Calculated properties

Calculations on C in Fd-3m, no. 227 with DFT-LDA yield a theoretical largest energy gap near the Fermi level of 4.186 eV and a theoretical energy of the lowest unoccupied state relative to the highest occupied state of 4.186 eV. In the lab, it shows a band gap of 5.45 eV (diamond, undoped).

With hybrid DFT (HSE06), we obtain for a Bi substitutional on Ge (Bi_Ge) (site 2 of 2) in ordered Ge2.5Si0.5N4 in I-4, no. 82 (x_Bi = 20%) (remark: doubtful) a total spin moment m_s of the cell of 0.023 μB and a maximum local spin moment of 0.006 μB.

With DFT (PBE), we obtain for TiAs in P63/mmc, no. 194 a DOS within ~0.4 eV of E_F of 0.550 states/eV per atom.

With DFT (PBEsol), we obtain for the (11-20) surface of Hf2Zr2C3N in R-3m (8.2 Å film) a DOS within ~0.2 eV of E_F of 0.277 states/eV per atom.